First-principles data

Formula	Symmetry	Method	Remark	Average volume per atom [Å³/atom]
Fe4Si5Ge3	C2	optPBE-vdW	-	16
ZrPtPdIn	F-43m	PET-OMAD-S (machine-learned potential)	-	18
MgZn2O3	P-3m1	HSE06	-	10
La5Ag3	P4/mmm	MACE-MPA-0 (machine-learned potential)	-	30
MoFe3Si2	P4/mmm	SevenNet-l3i5 (machine-learned potential)	-	12
YAgPb2S4	P2/m	MACE-MPA-0 (machine-learned potential)	-	24
TiMo3	Immm	GGA-PBEsol	-	15
Cs2AgAuBr5Cl	Fmm2	MACE-MPA-0 (machine-learned potential)	-	36
Sc2As	P4/nmm	MACE-MPA-0 (machine-learned potential)	-	20
Ru2AlGa3	C2	GGA-PBEsol	-	14
U2MoWN8	I4/mmm	HSE06	-	11
Sr3PbBa2B2N6	I4mm	GGA-PBEsol	-	18
Zn3Al2Te6	R3	GGA-PBEsol	-	29
Ti2N2O	Cmc21	LDA	-	16
Ca4Zn3	Fmmm	MACE-MPA-0 (machine-learned potential)	-	28
Ti2ZnAl2Ga	P2/m	GGA-PBEsol	-	15
Cd5HgS2Se4	P1	Stillinger-Weber (force field)	-	27
Ti4CuNiAl6	P-3m1	HISS	doubtful	15
Ca5MgSe6	P-62m	HSE06	-	31
InAsO4	I41/amd	GGA-PBEsol	-	12
ZrSn3S8	P2/m	rev-vdW-DF2	-	23
SrScPd2Al	I-4m2	r²SCAN+D3(BJ)-ATM	-	21
Cu4TlIn3Te8	C2	SevenNet-l3i5 (machine-learned potential)	-	32
Hf2Zr4CoIn2	Amm2	r²SCAN	-	21